First-principles data

Crystal & Symmetry & Case & Theory & Remark & Result \\
\hline
CaPd12 & P6/mmm & Ni substituting for Pd (10-fold site), 1 in 36 & DFT (r2SCAN) & - & substitution energy -0.08 eV \\
Ir8Y3Zr & Cm & V_Ir⁰ center (site 2 of 4), pure-element reservoirs, 36-atom supercell & hybrid DFT (HSE06) & doubtful: it includes the strain energy of another functional's geometry & formation energy 2.46 eV \\
InLa2Si2 & P4/mbm & V_Si⁰ center, pure-element reservoirs, 30-atom supercell & r2SCAN+SOC & - & formation energy 1.23 eV \\
LaSi4Zr7 & Immm & near configuration & rev-vdW-DF2 & doubtful: it includes the strain energy of another functional's geometry & interaction energy of the pair (negative for attraction) -0.186 eV \\
TaMo3Ru10Co2 & I4/mmm & - & DFT (r2SCAN) & - & density 12.05 g/cm³; mean distance to the nearest neighbour 2.644 Å; lattice constant a 5.395 Å; lattice constant c 15.12 Å; mean distance from Ta to its 12 nearest neighbours 2.735 Å; mean distance from Mo to its 12 nearest neighbours 2.675 Å \\
Al2AuTi & P4/mmm & Zr_Ti center, dopant: Zr, 8.33% & MS1 & - & density of states within about 0.4 eV of the Fermi level 0.452 states/eV per atom \\
Br3CsIn(10-10) & R-3 & t_film = 4.7 Å & hybrid DFT (HSE06) & - & calculated band gap 2.65 eV \\
Au4Sc5Zr & P4/mmm & - & r2SCAN+SOC & - & density of states within about 0.2 eV of the Fermi level 0.777 states/eV per atom \\
ScCo6Ge6 & P6/mmm & (10-11) surface, 7.5 Å film & DFT (r2SCAN) & - & mean distance to the nearest neighbour 2.386 Å; distance between the film's outermost nuclei 6.430 Å; shortest distance between two atoms 2.258 Å \\
Hf2Pt4S16TiZr & C2/m & - & r2SCAN+D3(BJ) & doubtful: the cell and its end members may not have kept one structure & energy of mixing from HfZrPt2S8 and HfTiPt2S8 in the P2/m structure -0.374 meV/atom \\
AlPd6Ta & P4/mmm & In_Pd center (next to 4 Al and 8 Pd), site fraction 1/24 & hybrid DFT (HSE06) & - & density of states within about 0.4 eV of the Fermi level 0.351 states/eV per atom \\
CoIr2Zn(110) & P4mm & t_film = 7.6 Å & HSEsol & - & net magnetic moment 0.63 μB per atom \\
AgInO4Pt & Imma & - & HISS & - & calculated widest gap near the Fermi level 2.755 eV; calculated gap between filled and empty levels 2.755 eV \\
CoFe3Ni6(010) & P2_1/m & t_film = 4.0 Å & DFT (PBEsol) & - & density of states within about 0.2 eV of the Fermi level 1.070 states/eV per atom; spin polarisation near the Fermi level -67.38 %; largest spin moment on one atom 2.847 μB \\
Fe4Hf5Ta(110) & P4/mmm & t_film = 8.8 Å & hybrid DFT (HSE06) & - & work function 4.31 eV \\
LaIr2Al2 & P4/nmm & (100) surface, 10.7 Å film & PET-OMat-S (machine-learned potential) & - & surface energy 1.40 J/m² \\